DFT results

MFM capacitor at V = 0 (film: Pca21 Hf0.5Zr0.5O2 (001), both electrodes: Mo (110)), 8-cation-layer monodomain film, cation-ordered, sharp interfaces, bcc Mo electrodes strained to the film lattice, 1/2 excess F per terminal cation at the top interface, P referenced to cubic fluorite and directed away from the top electrode by TASK on r2SCAN+rVV10 geometries (remark: not checked against measurements) => out-of-plane electric field E_z inside the film (negative if antiparallel to P) 1.3 MV/cm
otherwise H-terminated Ge(001)-(2×1), reaction SiH2CH3* + H* → SiH2* + CH4(g) (elimination from an adsorbed fragment; the group's CH3 leaves with the other site's H) at the two atoms of one dimer (Ge-SiH2CH3 and Ge-H), surface cell area 2.56 nm² by HSE06-D3(BJ)//r2SCAN+rVV10 (remark: not checked against measurements; the path's product lies well above the lowest) => E_a,rev (from adsorbed products) 1.05 eV